DFT results

[DFT-PBE] tetragonal Gd2YbMg2 [I4/mmm]: G = 21 GPa, Young's modulus = 51 GPa
[DFT-r2SCAN] tetragonal Y2ZnSb4 [I-4m2]: bulk modulus = 63 GPa
[r²SCAN+U] hexagonal titanyl fluoride [P-6m2]: calculated density = 2.78 g cm⁻³, formation energy with respect to competing phases = 29 meV per atom [experiment: TiOF2 (cubic, Pm-3m): density = 3.09 g/cm³ (X-ray diffraction)]
[DFT-HSE06] LaSF [P4/nmm]: calculated energy gap = 2.41 eV [experiment: optical gap = 3.0 eV (tetragonal, PbFCl type, diffuse reflectance)]
[DFT-HSE06] cubic MgPd3O4 [P-43n]: calculated smallest direct gap = 0.82 eV
[DFT-HSE06] Ag2HgSnSe4 [I222]: calculated smallest direct gap = 1.26 eV
[DFT-r2SCAN] FeRhPtCu [P4mm]: net spin moment = 1.14 μB per atom
[DFT-r2SCAN] orthorhombic Gd2Mg3Tl3 [Cmmm]: calculated density = 8.25 g cm⁻³, formation energy with respect to competing phases = 32 meV per atom, cohesive energy (E_coh) = 2.72 eV per atom, electronic DOS g(E_F) = 0.59 per eV per atom